First-principles data

ordered PdGe$_{0.5}$Si$_{0.5}$ (space group No. 31), -2% biaxial strain in the (100) plane | DFT (PBEsol) | density of states within about 0.2 eV of the Fermi energy: 0.228 states/eV per atom | energy relative to the unstrained structure: 3.862 meV/atom | mean in-plane stress (negative in compression): -2.570 GPa
KO$_{3}$Br (space group No. 160) | DFT (r2SCAN) | electron effective mass m*: 0.66 m_e
barium iron niobate (Ba$_{2}$FeNbO$_{6}$) (space group No. 123) | DFT (PBEsol) (remark: not the ground state) | enthalpy of formation: -2.6 eV atom⁻¹
BaPbF4 (space group P4/nmm) | LAK (remark: doubtful: it includes the strain energy of another functional's geometry) | enthalpy of formation: -3.5 eV atom⁻¹